Calculated properties

LaIr2In7 (space group I4/mmm) | r2SCAN | unscreened free-carrier plasma energy ħω_p: 4.66 eV | minimum unscreened plasma energy over polarizations: 3.98 eV | ħω of the lowest plasmon: 12.30 eV | −Re(ε)/Im(ε) at a wavelength of 633 nm: 0.47 | αs (opaque sample): 38 % | visible transmittance T_vis at a film thickness of 10 nm: 31 %
In₂SrAs (space group #38) | r²SCAN+rVV10 | average Sr Bader charge: 1.39 e | average In Bader charge: 0.00 e | average As Bader charge: -1.38 e
La5CO4 (space group I4/m) | r2SCAN | spectral width of the hyperbolic regime: 0.00 eV | mean ε2 over 800–2500 nm (interband only, no Drude term): 5.7
Nb₃CP (space group #63) | r2SCAN | mean ε2 over 800–2500 nm (interband only, no Drude term): 45